HfZrO4 (HZO) in Cmmm, Li_i by HSE (remark: this charge state isn't settled) -> r_min(Li–O), charge state q = +1 1.87 Å, r_min(Li–O), charge state q = -1 1.84 Å
tetragonal PTO, Li_i by DD-RSH-CAM -> r_min(Li–O), charge state q = +1 1.92 Å